Simulation summary

Within r2SCAN, Ca3InAs2N (space group Immm) is found to have a volume of 22.0 Å³ per atom.
Ho3Mn3Ga2Si (space group P-62m) was studied in r2SCAN, where its largest spin moment within a sphere without 4f moments equals 3.85 μB.
Within r2SCAN+rVV10, Y2GaSb (space group Cmcm) is found to have a nearest neighbours (Ga–Ga) of 2.68 Å and a nearest neighbours (Y–Sb) of 2.99 Å.
Within r2SCAN with spin–orbit coupling, Rb4AgAuP2 (space group C2/m) is found to have a valence spin splitting of 0.00 meV, a valence spin splitting coefficient α of 0.00 eV Å, a conduction spin splitting of 0.00 meV and a conduction spin splitting coefficient α of 0.00 eV Å.